First-principles data

Zr monomer on Zn(0001) | r2SCAN+rVV10 | nearest-neighbour distance to Zn at the preferred adsorption site: 2.52 angstrom | adsorption height at the most stable site, measured from the clean surface's topmost atom: 1.80 angstrom | Bader charge in the most favourable adsorption site: 1.06 e | magnitude of the adatom's Hirshfeld magnetic moment (spin only) at the lowest-energy site: 0.00 μ_B
adsorbate-free Cu(111), N atom (bonded to 2 C and Zr; N-C 1.44 to 1.45 Å, N-Zr 2.05 Å) of intact adsorbed Zr(NMe2)4, at a coverage of 0.67/nm² | r2SCAN ΔSCF on r2SCAN+rVV10 geometries (remark: not checked against measurements) | N 1s XPS chemical shift vs. N bonded to 2 C and Zr in gas-phase Zr[N(CH3)2]4 (adsorbate-free surface work function added): -0.07 eV | initial-state part of the N 1s shift (relative to N bonded to 2 C and Zr in gaseous Zr(NMe2)4, after adding the adsorbate-free surface's work function): 1.96 eV | final-state (screening) part of the N 1s shift (relative to N bonded to 2 C and Zr in gaseous Zr(NMe2)4, after adding the adsorbate-free surface's work function): -2.03 eV
tetragonal (P42/nmc) ZrO2 with La on 3.12% of the cation sites, Sc on 3.12% of the cation sites and compensating vacancies on 1.56% of the O sites, stress-free, one quasi-random Zr30LaScO63 cell | r2SCAN+rVV10 | effective coordination number of oxygen: 3.4 | mean bond distance of O to its bonded neighbours: 2.157 angstrom
α-aluminum(III) oxide [R-3c, #167], C substituting for O, charge state +4 | r²SCAN (remark: such values missed their lab check; metastable, as the same atoms form a lower defect) | initial-state O 1s core-level shift ΔEB with respect to the perfect crystal for the atom at 2.9 Å from the defect centre: 1.94 eV | initial-state O 1s core-level shift ΔEB with respect to the perfect crystal for the atom at 3.0 Å from the defect centre: 1.61 eV | initial-state O 1s core-level shift ΔEB with respect to the perfect crystal for the atom at 3.1 Å from the defect centre: 1.73 eV | initial-state O 1s core-level shift ΔEB with respect to the perfect crystal for the atom at 3.3 Å from the defect centre: 1.49 eV | initial-state O 1s core-level shift ΔEB with respect to the perfect crystal for the atom at 3.5 Å from the defect centre: 1.91 eV
diffusion of the interstitial H along the coincidence interface of tetragonal MoSi2(110) with Ta-terminated WC-type TaN(0001), lattices matched 4:9 by surface cells, in-plane rotation 0.1°, TaN lattice strained to fit by 2.8% and 2.5% | r²SCAN (remark: this method missed its lab check; an idealized interface) | segregation energy referenced to the identical defect in bulk MoSi₂ (negative values favor segregation): -1.11 eV
amorphous oxide with a metal composition of In:Ga:Zn = 1:1:2, In atom (bonded to 5 O; to 6 O without the defect; 2.62 Å from the defect) at two interstitial H from a split H2 (charge 0; as one H on metal and a hydroxyl; the metals nearest to either H are Zn at 1.6 Å, Zn at 2.5 Å, In at 2.6 Å, In at 2.6 Å and In at 2.8 Å) | HSE06 on r2SCAN geometries (remark: such values missed their lab check, which had only other elements; a learned potential made the glass) | ¹¹⁵In C_Q: -185 MHz
CrF₃(01-12) surface at its five-coordinated site, reaction Cr(hfac)3* → Cr vacancy + Cr(hfac)3(g) at a top Cr atom (originally bonded to 5 F), cell area 1.27 nm² | rev-vdW-DF2//r2SCAN+rVV10 (remark: not checked against measurements; a state may be metastable; crowded by its periodic images; includes a rearrangement of the surface; its electronic state is in doubt) | E_des(etch product): 1.99 eV
Al₃Sc (scandium trialuminide) [Pm-3m, #221], unsupported 1.3-nm-thick nanosheet with (110) faces, made, 9-atomic-layer slab, Al termination on both surfaces, ordered Cl overlayer adsorbed on the upper one at a coverage of 4.2 atoms/nm² | r²SCAN | relaxed d_1,2 (top layer = 1): 1.370 angstrom | relaxed d_2,3 (top layer = 1): 1.508 angstrom | relaxed d_3,4 (top layer = 1): 1.436 angstrom
Ti₅Si₃ (pentatitanium trisilicide) [P6₃/mcm, #193], solute Cd atoms, rich limits from the elemental reference phases or the onset of spontaneous vacancy formation, neglecting secondary compound phases | PBEsol on r2SCAN geometries (remark: not checked against measurements; this route is in doubt) | equilibrium interstitial diffusion activation energy Q in the Ti-rich limit, measured from its lowest-energy site: 2.74 eV | equilibrium interstitial diffusion activation energy Q in the Si-rich limit, measured from its lowest-energy site: 3.00 eV
N vacancy near the interface of a SiO₂ layer on the polar faces of GaN, 0.7 Å into the GaN from interface 2, the N face, (000-1), of GaN against SiO2, at a site bonded to 3 Ga + 1 Si, Fermi level at the VBM of GaN, against N2 molecules | HISS (remark: one site in one model; the defect moves or rebonds away from this site; includes a wider rearrangement of the stack; not checked against measurements) | formation energy of the +3 charge state: -3.14 eV
fluorinated MgO(111), with 13.1 F per nm², reaction Mg* + F* + SiCl4(g) → MgCl* + SiFCl3(g) at a top Mg atom (originally bonded to 3 O and 3 F), cell area 1.22 nm² | RPBE//r2SCAN+rVV10 (remark: not checked against measurements) | reaction energy of ligand uptake: 0.45 eV
α-cristobalite SiO₂(101) slab with 4.9 single Si–OH groups per square nanometer of surface, reaction Y-O-H* + Zr(NMe2)4 → Y-O-Zr(NMe2)3* + HNMe2 (next cycle's ligand exchange; following O-H* + YCp3 → O-Y(C5H5)2* + CpH and then O-Y(C5H5)2* + H2O → O-Y(C5H5)(OH)* + CpH and then O-Y(C5H5)(OH)* + H2O → O-Y(OH)2* + CpH; the grafted Y is bonded to three O and one OH of the surface), simulation cell of area 1.63 nm² | HSE06-D3(BJ)//r2SCAN+rVV10 (remark: r2SCAN+rVV10 missed its lab check on barriers; a barrierless path may exist; a lower path may exist; a surface group had already gained or lost an atom, unlike in the equation; the starting fragment isn't quite the equation's) | barrier height ΔE‡ referenced to the adsorbed reactant state: 0.48 eV | transition-state energy relative to the separated reactants: -1.41 eV | backward activation energy from the adsorbed product complex: 0.90 eV | overall ΔE‡ including the desorption step (greatest rise from any state to any that follows it): 0.90 eV